Simulation summary

Within MS-PBEl, FeSi-type AlPd (+1.5% shear, axes [110] and [001]) is found to have a density of states within about 0.2 eV of the Fermi level of 0.260 states/eV per atom. Al2W in Cmcm, no. 63 was studied in TM, where its density of states within about 0.2 eV of the Fermi level equals 0.262 states/eV per atom. Within WC, Au3Cr in Pm-3m, no. 221 is found to have a density of states within about 0.2 eV of the Fermi level of 0.478 states/eV per atom, a mean Fermi velocity of 4.896 10⁵ m/s, a spin polarisation near the Fermi level of 2.65 % and a largest spin moment on one atom of 3.522 μB. Within optB88-vdW, SnSi4GeC4 in Cm, no. 8 is found to have a density of states within about 0.2 eV of the Fermi level of 0.079 states/eV per atom. Within DFT-LDA, Ga4InN2As3 in R3m, no. 160 is found to have a density of states within about 0.2 eV of the Fermi level of 0.096 states/eV per atom. Within HSE, Pd2ScAl2 in C2/m, no. 12 (with the lattice vectors of Mg2ScPd2) is found to have a density of states within about 0.2 eV of the Fermi level of 0.238 states/eV per atom. InTa2C in P63/mmc, no. 194 was studied in HSE, where its density of states within about 0.2 eV of the Fermi level equals 0.328 states/eV per atom. Within mBEEF, NiAs-type PtSn in P63/mmc (+1.6% biaxial strain in the (11-20) plane) is found to have a density of states within about 0.2 eV of the Fermi level of 0.348 states/eV per atom, a mean Fermi velocity of 10.12 10⁵ m/s, an energy relative to the unstrained cell of 4.705 meV/atom and a mean in-plane stress, positive in tension of 2.954 GPa.